Calculated properties

Ca-Sc-Pt-Ga compound CaScPt$_{2}$Ga$_{2}$ (space group No. 164), (11$\bar{2}$0) face, 4.4 Å film; HSE06; work function: 3.95 eV
Mg-Ti compound MgTi$_{5}$ (space group No. 187), (11$\bar{2}$0) face, 5.8 Å film; r2SCAN+rVV10; work function: 3.40 eV
titanium telluride Ti$_{2}$Te$_{3}$ (space group No. 12), (010) face, 5.6 Å film; TM; work function: 4.38 eV
Sc-Ru-In compound Sc$_{5}$Ru$_{4}$In (space group No. 123), (101) face, 9.4 Å film; PBEsol; work function: 3.68 eV